crystal  space group  case  method  remark  result
Hf$_3$N$_6$Sc$_2$Y  C2/m, monoclinic  (010) surface, 4.8-Å-thick slab  DFT-r2SCAN  -  mean nearest-neighbour distance 2.203 Å; film thickness (nucleus to nucleus) 3.101 Å; shortest interatomic distance 2.168 Å
Ga$_5$In$_3$Se$_7$Te  P3m1, trigonal  neutral In vacancy (site 3 of 3), supercell size: 48 atoms  rev-vdW-DF2  -  calculated E$_{gap}$ (HOMO-LUMO) 0.000 eV
Zn3Sb2  P-1  -  DFT-r2SCAN  -  atomic volume 25.4 Å³ per atom
kesterite-type Cu$_2$GeS$_4$Zn  -  Ti dopant on a Zn site, 1 of 4 replaced  DFT-HSE06  doubtful: it includes the strain energy of another functional's geometry  substitution energy -0.55 eV
Cu$_2$LaZn$_4$  I4/mmm, tetragonal  (101) surface, 4.0-Å-thick slab  r²SCAN+D3(BJ)+SOC  -  density of states N(E) averaged over approximately E$_F$ ± 0.2 eV 0.686 states/eV per atom
CCrMo$_2$N$_2$  P$\bar{6}$m2, hexagonal  -  DFT-r2SCAN  -  a-axis lattice constant 2.836 Å; c lattice constant 8.185 Å; mass density 8.268 g/cm3; mean nearest-neighbour distance 2.116 Å; shortest interatomic distance 2.072 Å
MnMoO$_6$Te  -  neutral Mo vacancy in a sheet, supercell size: 36 atoms  DFT-r2SCAN  doubtful  electron affinity (EA) 5.28 eV
Hf$_4$S$_5$Se$_5$Zr  Cm, monoclinic  2D form, 2-layer slab  HSE06+D3  -  cleavage energy 0.25 J/m2
Ga$_2$Ni$_8$Sb  -  (001) thin film, approximately 11 Å thick, indexed in the ordered unit cell, with Co on the outermost Ni sites  DFT-PBEsol  -  density of states N(E) averaged over approximately E$_F$ ± 0.2 eV 0.928 states/eV per atom; spin polarization near the Fermi level -33.86 %; maximum atom-resolved spin moment 1.643 μB
RuSc$_2$Sn  P4/mmm, tetragonal  (110) surface, 9.1-Å-thick slab  MACE-MPA-0 (machine-learned potential)  -  specific surface energy 1.19 J/m2
IrRh$_5$V$_2$  Amm2, orthorhombic  -  DFT-HSE06  -  calculated bandgap energy 0.00 eV
orthorhombic N$_2$SiZn  Pna2$_1$, orthorhombic  Mn dopant on a Zn site, 1 of 8 replaced  DFT-HSE06  -  calculated largest E$_g$ near the Fermi energy 4.006 eV; calculated E$_{gap}$ (HOMO-LUMO) 4.006 eV; net spin magnetic moment per cell 5 μB; maximum atom-resolved spin moment 4.210 μB